Task: estimate the PET-MAD-S 1.6 (machine-learned potential) result for AgBiNF in P3m1 (remark: doubtful: it includes the strain energy of another functional's geometry).
Answer: ΔHf 0.1 eV/atom